Simulation summary

* orthorhombic UCu₃K₂S₅ in #63, T/K = 300: r2SCAN frequency at which the normalised accumulated lattice thermal conductivity for 100 nm crystallites reaches 50% 50 cm⁻¹, frequency at which the normalised accumulated lattice thermal conductivity for 100 nm crystallites reaches 90% 84 cm⁻¹
* Sr<sub>10</sub>FeRu<sub>4</sub>O<sub>20</sub> in I4/m, No. 87, temperature: 300 K: r2SCAN+U frequency at which the normalised accumulated lattice thermal conductivity for 100 nm crystallites reaches 50% 71 cm⁻¹, frequency at which the normalised accumulated lattice thermal conductivity for 100 nm crystallites reaches 90% 226 cm⁻¹
* Mg3CdO4 in Pmn21, at 600 K: r2SCAN frequency at which the normalised accumulated lattice thermal conductivity for 100 nm crystallites reaches 50% 144 cm⁻¹, frequency at which the normalised accumulated lattice thermal conductivity for 100 nm crystallites reaches 90% 316 cm⁻¹
* Na<sub>5</sub>ReO<sub>6</sub> in C2/m, No. 12, temperature: 300 K: r2SCAN frequency at which the normalised accumulated lattice thermal conductivity for 100 nm crystallites reaches 50% 81 cm⁻¹, frequency at which the normalised accumulated lattice thermal conductivity for 100 nm crystallites reaches 90% 297 cm⁻¹